DFT results

amorphous InGaZnO₄ with a low mass density of 5.53 g cm⁻³, O atom (bonded to 3 In; 2.77 Å from the defect) at an O vacancy holding one H (charge +1; as H on metal; the missing O was bonded to 3 In and 1 Ga; nearest metals Ga at 1.9 Å, In at 2.5 Å, In at 2.5 Å, In at 2.6 Å and Ga at 3.3 Å) | r2SCAN (remark: not checked against measurements; a learned potential made the glass; without the cell's charged background, about 0.2 eV higher per unit of positive charge; with the core hole its sign may differ) | O 1s binding energy shift without final-state effects, relative to the O average in the defect-free film 0.05 eV | initial-state O 1s core-level shift (CLS) from the same atom's binding energy in the pristine structure 0.30 eV